Simulation summary

With GGA-PBEsol, we obtain for ordered NbAs0.5P0.5 (space group Pmc2_1, No. 26) a bulk modulus of 160 GPa.

Calculations on B2Al2NAs3 (space group C2, No. 5) with GGA-PBEsol yield a bulk modulus of 123 GPa.